We ran r2SCAN+rVV10 on hydroxylated anatase TiO2(001), with 4.7 terminal OH per nm², after replacing 4.7 OH per nm² by Br (in-plane supercell area: 1.28 nm2) and found that its pre-modification mean Bader charge of surface Ti that becomes bonded to 1 added Br is 2.31 e, its ⟨q_Bader⟩ after modification, surface Ti coordinated by 1 added Br is 2.26 e, its initial mean bond distance to back-bonded O neighbors, intact bonds, for surface Ti that takes up 1 added Br is 1.924 Å and its dbb(Ti–O), mean over intact back bonds, after modification, surface Ti bonded to 1 added Br is 1.925 Å.
We ran DD-PBE0 on interstitial O2 in amorphous In-Zn-O (In:Zn = 2:1) (at a site beside a void where it rests at charge 0 as a triplet O2 molecule, with O bonded to Zn at 2.18 Å, In at 2.62 Å, and O bonded to In at 2.59 Å) (remark: a learned potential made the glass; not checked against measurements, and a related check on crystals missed; one site in one model) and found that its E_CBM - E(0/2-) is 0.73 eV.
When Se at the O position in bixbyite In2O3 in Ia-3, cubic is calculated with DD-RSH-CAM, the nearest-neighbour Se–In distance, charge state 0 is 2.41 Å and the off-center distance of the Se dopant, charge state 0 is 0.29 Å.
We ran LAK on r2SCAN geometries on an O atom (neighbours Ga at 1.93 Å (which has 4 O), Zn at 2.01 Å (4 O), Zn at 2.08 Å (4 O), In at 2.18 Å (5 O); 2.56 Å from the defect) at an O vacancy holding two H (charge 0; as two H on metals; the missing O was bonded to 3 In and 1 Ga; nearest metals Ga at 1.9 Å, In at 2.3 Å, In at 2.4 Å, In at 2.8 Å and In at 3.6 Å) in amorphous InGaZnO4 of low density (5.53 g/cm³) (remark: such values missed their lab check; a learned potential made the glass; includes a lasting rearrangement of the glass; the sign means little, as η is near 1) and found that its nuclear quadrupole coupling constant C_Q of ¹⁷O is -2.30 MHz and its EFG tensor asymmetry is 0.91.
We ran optB88-vdW//rev-vdW-DF2 on an adlayer of Me-amd on Ni(111) (1.32 nm² cell, Me-amd: N,N'-dimethylacetamidinate) (remark: not checked against measurements) and found that its coverage-dependent average formation energy per adsorbate, θ = 0.8 nm⁻², relative to CH4, NH3 and H2 in the gas phase is 3.00 eV, its coverage-dependent average formation energy per adsorbate, θ = 1.5 nm⁻², relative to CH4, NH3 and H2 in the gas phase is 3.04 eV, its coverage-dependent average formation energy per adsorbate, θ = 2.3 nm⁻², relative to CH4, NH3 and H2 in the gas phase is 3.08 eV, its coverage-dependent average formation energy per adsorbate, θ = 3.0 nm⁻², relative to CH4, NH3 and H2 in the gas phase is 3.07 eV and its coverage-dependent average formation energy per adsorbate, θ = 3.8 nm⁻², relative to CH4, NH3 and H2 in the gas phase is 3.37 eV.
When the reaction OctSH → C8H17S* + H* (by S-H scission, opening one of the surface's Si-O bonds; OctSH = 1-octanethiol) on amorphous SiO2 with 4.1 OH/nm² (2.90 nm² periodic slab model) is calculated with rev-vdW-DF2//r2SCAN+rVV10 (remark: not checked against measurements; one patch of a glass that a learned potential made; the slab has a lower form), the energy of the adsorbed products relative to the separated reactants, with surface annealing is -0.20 eV.
We ran transition-state theory on optB88-vdW//r2SCAN+rVV10 on the reaction [C4H9O3P]H* + Hf(NMe2)4 → [C4H9O3P]Hf(NMe2)3* + HNMe2 (Hf(NMe2)4 = tetrakis(dimethylamido)hafnium) at a full inhibitor layer of butylphosphonic acid (bound by BuPO3H2 → PC4H10O3* + H*; 3.8 per nm²), less one molecule per cell, on bare (001) face of TiSi2 in the C54 structure (Strukturbericht notation) (surface cell area 1.57 nm², p = 10 Pa) (remark: not checked against measurements; a chelated product may be lower; from a constrained structure, not a true saddle; the slab has a lower form; the true top may be higher; with estimated vibrations) and found that its log10(k_rev/s⁻¹) at 250 °C is -0.7.
We ran LDA on wurtzite ZnO with Mg on 66.7% of the cation sites ((0001) film at -3% biaxial strain, one quasi-random Mg32Zn16O48 cell) (remark: the same calculation in r2SCAN+rVV10 missed its lab check) and found that its ε∞,⊥ is 3.40 and its high-frequency relative permittivity ε∞ along c is 3.51.